First-principles data

## bare C54-TiSi2(001), surface Ti atom (bonded to H and 8 Si, and to C of the adsorbate; level with the adsorbate-free surface's top heavy atom) beside intact adsorbed Ta(NtBu)(NEt2)3, coverage 0.64 per nm²
r2SCAN on r2SCAN+rVV10 geometries results
remark: the thin slab distorts; the surface is metastable, as it has a lower form; partly dissociated, with a bond stretched by over 18%; at best metastable, as a reacted form is lower; a bond of the surface opens
Bader effective charge of titanium in the ground state: 1.24 e
Bader charge on Ti in the core-hole state, including the charge of the hole: 0.84 e